- amorphous InGaZnO4 (cooled at 3 K/ps), O atom (neighbours Ga at 1.83 Å (which has 4 O), Zn at 1.98 Å (5 O), Zn at 2.02 Å (4 O), In at 2.24 Å (6 O); 2.24 Å from the defect) at an O vacancy (charge +2; the missing O was bonded to 2 Ga and 2 Zn; nearest metals Ga at 2.1 Å, Zn at 2.2 Å, Zn at 2.3 Å, Ga at 2.4 Å and In at 3.4 Å), 1 eV broadening, energy scale calibrated to ZnO's measured peak: LAK with a full core hole on r2SCAN geometries (remark: not checked against measurements; a learned potential made the glass) peak cross-section of the O K-edge absorption (1st of 4 peaks) 0.98 Mb, peak cross-section of the O K-edge absorption (2nd of 4 peaks) 0.67 Mb, peak cross-section of the O K-edge absorption (3rd of 4 peaks) 0.58 Mb, peak cross-section of the O K-edge absorption (4th of 4 peaks) 0.77 Mb
- amorphous indium gallium oxide with an atomic In:Ga ratio of 2:1, O atom (of a hydroxyl; neighbours Ga at 2.04 Å (which has 6 O), In at 2.32 Å (5 O), In at 2.39 Å (6 O); H at 0.971 Å; 0.97 Å from the defect) at interstitial H (charge +1; as a hydroxyl; nearest metals Ga at 2.4 Å, In at 2.6 Å, Ga at 2.9 Å, In at 2.9 Å and In at 3.1 Å), 1 eV smearing, energy calibration from the experimental ZnO peak position: r2SCAN with a full core hole (remark: not checked against measurements; a learned potential made the glass) peak cross-section of the O K-edge absorption (1st of 2 peaks) 1.57 Mb, peak cross-section of the O K-edge absorption (2nd of 2 peaks) 0.79 Mb
- amorphous gallium zinc oxide with an atomic Ga:Zn ratio of 2:1, O atom (neighbours Ga at 1.88 Å (which has 4 O), Zn at 2.01 Å (4 O), Zn at 2.03 Å (4 O), Zn at 2.03 Å (4 O)), pristine, quenched model 4, 1 eV broadening, energies calibrated against the measured ZnO peak: r2SCAN with a full core hole (remark: not checked against measurements; a learned potential made the glass) peak cross-section of the O K-edge absorption (1st of 3 peaks) 1.69 Mb, peak cross-section of the O K-edge absorption (2nd of 3 peaks) 0.75 Mb, peak cross-section of the O K-edge absorption (3rd of 3 peaks) 0.37 Mb
- a-In–Ga–Zn–O with cation ratio In:Ga:Zn = 4:2:3, O atom (neighbours Ga at 1.89 Å (which has 4 O), Zn at 1.97 Å (4 O), In at 2.13 Å (5 O), In at 2.21 Å (5 O); 2.91 Å from the defect) at an O vacancy (charge +2; the missing O was bonded to 1 In, 1 Ga and 2 Zn; nearest metals Zn at 2.1 Å, In at 2.5 Å, Ga at 2.6 Å, Zn at 2.7 Å and Zn at 3.5 Å), 1 eV smearing, energy calibration from the experimental ZnO peak position: r2SCAN with a full core hole (remark: not checked against measurements; a learned potential made the glass; includes a lasting rearrangement of the glass) peak cross-section of the O K-edge absorption (the only peak) 1.34 Mb
- amorphous indium zinc oxide with an atomic In:Zn ratio of 1:5, O atom (neighbours Zn at 1.88 Å (which has 4 O), Zn at 1.90 Å (4 O), Zn at 1.94 Å (4 O)), pristine, quenched model 6, 1 eV broadening, energies calibrated against the measured ZnO peak: LAK with a full core hole on r2SCAN geometries (remark: not checked against measurements; a learned potential made the glass) peak cross-section of the O K-edge absorption (1st of 3 peaks) 0.93 Mb, peak cross-section of the O K-edge absorption (2nd of 3 peaks) 0.57 Mb, peak cross-section of the O K-edge absorption (3rd of 3 peaks) 0.55 Mb
- amorphous gallium zinc oxide with an atomic Ga:Zn ratio of 1:1, O atom (neighbours Ga at 1.79 Å (which has 4 O), Ga at 1.80 Å (4 O)), sample from quench run 8, no defects, structurally rearranged to lower energy, line broadening of 1 eV, absolute energy scale set by the measured peak of ZnO: r2SCAN with half a core hole (remark: not checked against measurements; a learned potential made the glass) peak cross-section of the O K-edge absorption (1st of 4 peaks) 0.76 Mb, peak cross-section of the O K-edge absorption (2nd of 4 peaks) 1.01 Mb, peak cross-section of the O K-edge absorption (3rd of 4 peaks) 0.44 Mb, peak cross-section of the O K-edge absorption (4th of 4 peaks) 0.48 Mb
- a-In–Ga–Zn–O with cation ratio In:Ga:Zn = 1:1:2, O atom (neighbours Zn at 1.91 Å (which has 4 O), Zn at 1.93 Å (4 O), In at 2.06 Å (5 O)), pristine, quenched model 7, 1 eV broadening, energies calibrated against the measured ZnO peak: LAK with a full core hole on r2SCAN geometries (remark: not checked against measurements; a learned potential made the glass) peak cross-section of the O K-edge absorption (1st of 4 peaks) 0.97 Mb, peak cross-section of the O K-edge absorption (2nd of 4 peaks) 0.59 Mb, peak cross-section of the O K-edge absorption (3rd of 4 peaks) 0.47 Mb, peak cross-section of the O K-edge absorption (4th of 4 peaks) 0.52 Mb
- amorphous indium gallium oxide with an atomic In:Ga ratio of 1:1, O atom (neighbours In at 2.13 Å (which has 6 O), In at 2.14 Å (5 O), In at 2.16 Å (6 O)), pristine, quenched model 5, 1 eV broadening, energies calibrated against the measured ZnO peak: r2SCAN with half a core hole (remark: not checked against measurements; a learned potential made the glass) peak cross-section of the O K-edge absorption (1st of 3 peaks) 1.32 Mb, peak cross-section of the O K-edge absorption (2nd of 3 peaks) 0.99 Mb, peak cross-section of the O K-edge absorption (3rd of 3 peaks) 0.97 Mb
- a-In–Ga–Zn–O with cation ratio In:Ga:Zn = 1:4:1, O atom (neighbours Ga at 1.81 Å (which has 4 O), Ga at 1.90 Å (3 O), Ga at 2.04 Å (5 O); 2.89 Å from the defect) at an O vacancy (charge 0; the missing O was bonded to 1 In and 2 Ga; nearest metals Ga at 1.3 Å, Ga at 1.6 Å, In at 2.2 Å, In at 3.4 Å and Ga at 3.4 Å), 1 eV smearing, energy calibration from the experimental ZnO peak position: r2SCAN with half a core hole (remark: not checked against measurements; a learned potential made the glass) peak cross-section of the O K-edge absorption (1st of 3 peaks) 1.07 Mb, peak cross-section of the O K-edge absorption (2nd of 3 peaks) 1.02 Mb, peak cross-section of the O K-edge absorption (3rd of 3 peaks) 0.45 Mb
- amorphous indium zinc oxide with an atomic In:Zn ratio of 5:1, O atom (of a hydroxyl; neighbours In at 2.15 Å (which has 5 O), In at 2.23 Å (5 O), In at 2.44 Å (6 O); H at 0.983 Å; 0.98 Å from the defect) at interstitial H (charge +1; as a hydroxyl; nearest metals In at 2.6 Å, In at 2.8 Å, In at 2.9 Å, In at 2.9 Å and In at 3.1 Å), 1 eV smearing, energy calibration from the experimental ZnO peak position: r2SCAN with a full core hole (remark: not checked against measurements; a learned potential made the glass) peak cross-section of the O K-edge absorption (1st of 3 peaks) 1.00 Mb, peak cross-section of the O K-edge absorption (2nd of 3 peaks) 1.39 Mb, peak cross-section of the O K-edge absorption (3rd of 3 peaks) 0.43 Mb
- amorphous gallium zinc oxide with an atomic Ga:Zn ratio of 1:2, O atom (neighbours Ga at 1.86 Å (which has 4 O), Ga at 1.87 Å (4 O), Zn at 1.96 Å (4 O)), pristine, quenched model 5, 1 eV broadening, energies calibrated against the measured ZnO peak: r2SCAN with a full core hole (remark: not checked against measurements; a learned potential made the glass) peak cross-section of the O K-edge absorption (1st of 2 peaks) 1.05 Mb, peak cross-section of the O K-edge absorption (2nd of 2 peaks) 1.14 Mb
- am-In2O3, O atom (of a hydroxyl; neighbours In at 2.15 Å (which has 6 O), In at 2.25 Å (6 O), In at 2.27 Å (6 O); H at 0.992 Å; 0.99 Å from the defect) at interstitial H (charge +1; as a hydroxyl; nearest metals In at 2.6 Å, In at 2.6 Å, In at 2.6 Å, In at 2.7 Å and In at 2.8 Å), 1 eV smearing, energy calibration from the experimental ZnO peak position: r2SCAN with half a core hole (remark: not checked against measurements; a learned potential made the glass) peak cross-section of the O K-edge absorption (1st of 3 peaks) 0.69 Mb, peak cross-section of the O K-edge absorption (2nd of 3 peaks) 1.34 Mb, peak cross-section of the O K-edge absorption (3rd of 3 peaks) 1.34 Mb
- amorphous In-Ga-Zn oxide (In:Ga:Zn = 1:2:1), O atom (neighbours Ga at 1.82 Å (which has 4 O), Ga at 1.94 Å (5 O), In at 2.05 Å (5 O)), defect-free, quenched sample 7, 1 eV broadening, energy scale calibrated to ZnO's measured peak: r2SCAN with half a core hole (remark: not checked against measurements; a learned potential made the glass) peak cross-section of the O K-edge absorption (1st of 3 peaks) 0.94 Mb, peak cross-section of the O K-edge absorption (2nd of 3 peaks) 1.06 Mb, peak cross-section of the O K-edge absorption (3rd of 3 peaks) 0.80 Mb
- amorphous Ga-Zn oxide (Ga:Zn = 5:1), O atom (neighbours Ga at 1.83 Å (which has 4 O), Ga at 1.91 Å (4 O), Zn at 2.00 Å (5 O); 2.59 Å from the defect) at an O vacancy (charge 0; the missing O was bonded to 3 Ga; nearest metals Ga at 1.5 Å, Ga at 1.8 Å, Ga at 2.4 Å, Zn at 3.2 Å and Ga at 3.5 Å), 1 eV broadening, energy scale calibrated to ZnO's measured peak: LAK with a full core hole on r2SCAN geometries (remark: not checked against measurements; a learned potential made the glass) peak cross-section of the O K-edge absorption (1st of 5 peaks) 0.99 Mb, peak cross-section of the O K-edge absorption (2nd of 5 peaks) 0.86 Mb, peak cross-section of the O K-edge absorption (3rd of 5 peaks) 0.44 Mb, peak cross-section of the O K-edge absorption (4th of 5 peaks) 0.49 Mb, peak cross-section of the O K-edge absorption (5th of 5 peaks) 0.41 Mb
- a-In–Ga–Zn–O with cation ratio In:Ga:Zn = 2:1:2, O atom (of a hydroxyl; neighbours In at 2.10 Å (which has 5 O), In at 2.20 Å (6 O); H at 1.008 Å; 1.01 Å from the defect) at interstitial H (charge +1; as a hydroxyl; nearest metals Zn at 2.5 Å, In at 2.6 Å, In at 2.7 Å, Zn at 2.9 Å and In at 3.1 Å), 1 eV smearing, energy calibration from the experimental ZnO peak position: r2SCAN with half a core hole (remark: not checked against measurements; a learned potential made the glass) peak cross-section of the O K-edge absorption (1st of 4 peaks) 0.81 Mb, peak cross-section of the O K-edge absorption (2nd of 4 peaks) 0.74 Mb, peak cross-section of the O K-edge absorption (3rd of 4 peaks) 1.39 Mb, peak cross-section of the O K-edge absorption (4th of 4 peaks) 0.70 Mb
- a-In–Ga–Zn–O with cation ratio In:Ga:Zn = 3:2:1, O atom (neighbours Ga at 1.79 Å (which has 4 O), Zn at 2.01 Å (5 O), In at 2.06 Å (5 O)), pristine, quenched model 6, 1 eV broadening, energies calibrated against the measured ZnO peak: r2SCAN with half a core hole (remark: not checked against measurements; a learned potential made the glass) peak cross-section of the O K-edge absorption (1st of 3 peaks) 0.91 Mb, peak cross-section of the O K-edge absorption (2nd of 3 peaks) 1.09 Mb, peak cross-section of the O K-edge absorption (3rd of 3 peaks) 0.46 Mb
- amorphous indium gallium oxide with an atomic In:Ga ratio of 1:2, O atom (neighbours Ga at 1.81 Å (which has 4 O), Ga at 1.85 Å (4 O), Ga at 1.91 Å (4 O)), pristine, quenched model 7, 1 eV broadening, energies calibrated against the measured ZnO peak: LAK with a full core hole on r2SCAN geometries (remark: not checked against measurements; a learned potential made the glass) peak cross-section of the O K-edge absorption (1st of 3 peaks) 0.76 Mb, peak cross-section of the O K-edge absorption (2nd of 3 peaks) 1.31 Mb, peak cross-section of the O K-edge absorption (3rd of 3 peaks) 0.40 Mb
- a-In–Ga–Zn–O with cation ratio In:Ga:Zn = 2:3:1, O atom (neighbours Ga at 1.91 Å (which has 4 O), In at 2.14 Å (5 O), In at 2.38 Å (6 O), In at 2.39 Å (6 O)), pristine, quenched model 5, 1 eV broadening, energies calibrated against the measured ZnO peak: LAK with a full core hole on r2SCAN geometries (remark: not checked against measurements; a learned potential made the glass) peak cross-section of the O K-edge absorption (1st of 3 peaks) 1.30 Mb, peak cross-section of the O K-edge absorption (2nd of 3 peaks) 0.62 Mb, peak cross-section of the O K-edge absorption (3rd of 3 peaks) 0.55 Mb
- amorphous In-Ga oxide (In:Ga = 3:1), O atom (neighbours In at 2.07 Å (which has 6 O), In at 2.09 Å (6 O), In at 2.19 Å (6 O)), defect-free, quenched sample 8, 1 eV broadening, energy scale calibrated to ZnO's measured peak: LAK with a full core hole on r2SCAN geometries (remark: not checked against measurements; a learned potential made the glass) peak cross-section of the O K-edge absorption (1st of 4 peaks) 0.80 Mb, peak cross-section of the O K-edge absorption (2nd of 4 peaks) 0.72 Mb, peak cross-section of the O K-edge absorption (3rd of 4 peaks) 0.40 Mb, peak cross-section of the O K-edge absorption (4th of 4 peaks) 0.41 Mb
- amorphous indium zinc oxide with an atomic In:Zn ratio of 2:1, O atom (neighbours Zn at 1.97 Å (which has 4 O), In at 2.02 Å (5 O), Zn at 2.04 Å (5 O); 3.74 Å from the defect) at an O vacancy (charge 0; the missing O was bonded to 1 In and 3 Zn; nearest metals Zn at 1.9 Å, In at 2.2 Å, Zn at 2.3 Å, Zn at 2.3 Å and In at 3.3 Å), 1 eV smearing, energy calibration from the experimental ZnO peak position: r2SCAN with a full core hole (remark: not checked against measurements; a learned potential made the glass; includes a lasting rearrangement of the glass) peak cross-section of the O K-edge absorption (1st of 3 peaks) 0.79 Mb, peak cross-section of the O K-edge absorption (2nd of 3 peaks) 0.91 Mb, peak cross-section of the O K-edge absorption (3rd of 3 peaks) 0.54 Mb
- a-In–Ga–Zn–O with cation ratio In:Ga:Zn = 2:1:3, O atom (neighbours In at 2.15 Å (which has 6 O), In at 2.18 Å (6 O), In at 2.22 Å (6 O), In at 2.28 Å (5 O)), pristine, quenched model 3, 1 eV broadening, energies calibrated against the measured ZnO peak: r2SCAN with half a core hole (remark: not checked against measurements; a learned potential made the glass) peak cross-section of the O K-edge absorption (1st of 5 peaks) 0.94 Mb, peak cross-section of the O K-edge absorption (2nd of 5 peaks) 1.08 Mb, peak cross-section of the O K-edge absorption (3rd of 5 peaks) 0.80 Mb, peak cross-section of the O K-edge absorption (4th of 5 peaks) 0.81 Mb, peak cross-section of the O K-edge absorption (5th of 5 peaks) 0.49 Mb
- amorphous In-Zn oxide (In:Zn = 1:1), O atom (neighbours Zn at 1.93 Å (which has 4 O), In at 2.03 Å (4 O), Zn at 2.05 Å (5 O), Zn at 2.08 Å (4 O); 2.42 Å from the defect) at an O vacancy (charge +2; the missing O was bonded to 2 In and 2 Zn; nearest metals In at 2.4 Å, In at 2.7 Å, Zn at 2.7 Å, Zn at 2.7 Å and Zn at 2.7 Å), 1 eV broadening, energy scale calibrated to ZnO's measured peak: r2SCAN with half a core hole (remark: not checked against measurements; a learned potential made the glass) peak cross-section of the O K-edge absorption (1st of 2 peaks) 1.14 Mb, peak cross-section of the O K-edge absorption (2nd of 2 peaks) 0.70 Mb
- amorphous indium gallium oxide with an atomic In:Ga ratio of 1:5, O atom (neighbours Ga at 1.86 Å (which has 4 O), Ga at 1.88 Å (5 O), Ga at 2.10 Å (5 O)), pristine, quenched model 2, 1 eV broadening, energies calibrated against the measured ZnO peak: LAK with a full core hole on r2SCAN geometries (remark: not checked against measurements; a learned potential made the glass) peak cross-section of the O K-edge absorption (1st of 3 peaks) 1.34 Mb, peak cross-section of the O K-edge absorption (2nd of 3 peaks) 0.70 Mb, peak cross-section of the O K-edge absorption (3rd of 3 peaks) 0.49 Mb
- a-In–Ga–Zn–O with cation ratio In:Ga:Zn = 5:1:3, O atom (neighbours Ga at 1.82 Å (which has 4 O), In at 2.07 Å (5 O), In at 2.19 Å (6 O)), pristine, quenched model 5, 1 eV broadening, energies calibrated against the measured ZnO peak: r2SCAN with half a core hole (remark: not checked against measurements; a learned potential made the glass) peak cross-section of the O K-edge absorption (1st of 4 peaks) 0.94 Mb, peak cross-section of the O K-edge absorption (2nd of 4 peaks) 1.02 Mb, peak cross-section of the O K-edge absorption (3rd of 4 peaks) 0.69 Mb, peak cross-section of the O K-edge absorption (4th of 4 peaks) 0.57 Mb